Simulation summary

We ran DFT-PBEsol on the (101) surface of BaNiGe (P4/nmm) (11.3 Å film) and found that its mean density of states in a window of roughly ±0.2 eV centred on EF is 0.814 states/eV per atom.

When BaCu4P2(1 1 0) (C2/m) (11.4 Å thick) is calculated with optB86b-vdW, the mean density of states in a window of roughly ±0.2 eV centred on EF is 0.331 states/eV per atom.

When a (001) film of NdTe (about 10 Å thick, with La for the outermost Nd) is calculated with PBEsol+SOC, the mean density of states in a window of roughly ±0.2 eV centred on EF is 1.643 states/eV per atom, the maximum local spin moment is 3.228 μB and the maximum absolute m_orb over all atomic sites is 2.654 μB.

When Fe3RhCo2(1 1 0) (P4/mmm) (8.1 Å thick) is calculated with DFT-HSE06, the mean density of states in a window of roughly ±0.2 eV centred on EF is 0.179 states/eV per atom, the spin polarization near the Fermi level is 2.99 % and the maximum local spin moment is 3.452 μB.

We ran r2SCAN+SOC on TaW4(1 0 0) (I4/m) (17.8 Å thick) and found that its mean density of states in a window of roughly ±0.2 eV centred on EF is 0.542 states/eV per atom.

We ran TASK on Sr2NbO4(1 0 0) (I4/mmm) (10.0 Å thick) and found that its mean density of states in a window of roughly ±0.2 eV centred on EF is 0.286 states/eV per atom.

When CoPt2Ni (Pmm2) is calculated with rev-vdW-DF2, the mean density of states in a window of roughly ±0.2 eV centred on EF is 1.187 states/eV per atom, the avg. Fermi velocity vF is 2.839 10⁵ m/s, the spin polarization near the Fermi level is -57.38 % and the maximum local spin moment is 1.883 μB.

We ran DFT-HSE06 on TaMn(1 1 0) (Pm-3m) (8.6 Å thick) and found that its mean density of states in a window of roughly ±0.2 eV centred on EF is 0.336 states/eV per atom, its spin polarization near the Fermi level is -26.47 % and its maximum local spin moment is 3.499 μB.

We ran DFT (LDA) on LaCo2Zn5 (Immm) and found that its mean density of states in a window of roughly ±0.2 eV centred on EF is 0.577 states/eV per atom.

We ran r2SCAN+SOC on Y4Ru2Ag(10-11) (R-3m) (8.2 Å thick) and found that its mean density of states in a window of roughly ±0.2 eV centred on EF is 0.768 states/eV per atom.

We ran SOGGA on BaCaZn(1 1 0) (P4/mmm) (5.5 Å thick) (remark: doubtful) and found that its mean density of states in a window of roughly ±0.2 eV centred on EF is 1.177 states/eV per atom.

When Nb7Ir6(10-11) (R-3m) (8.9 Å thick) is calculated with DFT-PBEsol, the mean density of states in a window of roughly ±0.2 eV centred on EF is 1.033 states/eV per atom.

When the (110) surface of Nb8W (I4/mmm) (13.8 Å film) is calculated with DFT-HSE06, the mean density of states in a window of roughly ±0.2 eV centred on EF is 1.012 states/eV per atom.

We ran DFT-PBEsol on TiW2Mn(1 1 0) (F-43m) (4.3 Å thick) and found that its mean density of states in a window of roughly ±0.2 eV centred on EF is 1.031 states/eV per atom.

When Sn2HgBi2(0 0 1) (P-1) (11.5 Å thick) is calculated with OFR2, the mean density of states in a window of roughly ±0.2 eV centred on EF is 0.566 states/eV per atom.

When Zr3NbGa2C2 (P3m1) is calculated with r2SCAN+D3(BJ)+SOC, the mean density of states in a window of roughly ±0.2 eV centred on EF is 0.341 states/eV per atom.